* MoSeTe, two-dimensional (2D) nanosheet, +1.2% biaxial strain in its plane: DFT (PBEsol) calculated minimum direct band gap 1.184 eV
* AuBiF4 (Cmmm): HSE06 hybrid DFT calculated minimum direct band gap 2.141 eV